Calculated properties

| formula | space group | functional | Vzz(Ga) [10²¹ V/m²] | gallium quadrupole asymmetry parameter | ⁶⁹Ga nuclear quadrupole resonance frequency [MHz] | ⁶⁹Ga quadrupole coupling constant [MHz] |
|---|---|---|---|---|---|---|
| GaIrTi | P6₃/mmc, #194 | r2SCAN+rVV10 | 6.78 | 0.00 | 14.01 | 28.02 |